## FrK₃F₄ (Cmmm)
GGA-PBEsol results
lowest optical phonon at the zone centre (negative if imaginary): 53.65 cm⁻¹
mean electronic relative permittivity: 2.220
long-wavelength refractive index (mean over directions): 1.490

## CdZn₂S₂Se (C222), under biaxial strain of +1% in the (001) plane
HSE results
remark: without LO-TO splitting
top optical phonon: 313 cm-1

## Cu₂PbCl₆ (R3)
r2SCAN+D3(BJ) results
calculated band gap: 0.00 eV

## ScTiIr₂ (Cmmm)
GGA-PBEsol results
Poisson's ratio (Hill average): 0.322
longitudinal speed of sound in a polycrystal: 5.032 km/s
transverse speed of sound in a polycrystal: 2.580 km/s
elastic Debye temperature: 346.1 K

## Nb₂O₅ (C2/m), uniaxial [001] strain of +1%
HSE results
calculated smallest direct gap: 4.163 eV
experiment: unstrained Nb2O5 (orthorhombic, Pbam): band gap 3.5 eV

## RbSrCaO6I (R3)
TASK results
mean electron mass: 0.96 m_e

## ZrPd₂ (Fmmm)
PET-MAD-S 1.6 (machine-learned potential) results
volume: 17.1 Å³/atom

## MgTiNiCu (F-43m)
DFT-LDA results
density of states within about 0.2 eV of the Fermi level: 0.843 states/eV per atom
mean Fermi velocity: 3.188 10⁵ m/s

## W₃NbC₂N₂ (Pmm2)
GGA-PBEsol results
bulk modulus: 385 GPa

## Zr₃Ga (P6₃/mmc)
PBEsol+SOC results
density of states within about 0.2 eV of the Fermi level: 0.923 states/eV per atom

## ordered NI₀.₇₅Br₀.₂₅Cl (P1̄)
rVV10 results
remark: doubtful
hole mass (harmonic mean over directions): 1.145 m_e

## ordered Mg₀.₄Cd₀.₄Hg₀.₂S (Imm2)
GGA-PBEsol results
mean electron mass: 0.17 m_e

## Cu2ZnSiS2Te2 (C2), +0.75% biaxial strain in the (001) plane
DD-r2SCANH results
calculated smallest direct gap: 1.835 eV

## Rh₂CuPb (Fm3̄m)
optB86b-vdW results
lowest optical phonon at the zone centre (negative if imaginary): 144.5 cm⁻¹

## ordered GaAs₀.₅Sb₀.₅ (P4/nmm)
GGA-PBEsol results
remark: doubtful
density of states within about 0.2 eV of the Fermi level: 0.323 states/eV per atom

## RbAgH₂I₄ (I222)
PBEsol+D3 results
energy of formation: -0.68 eV/atom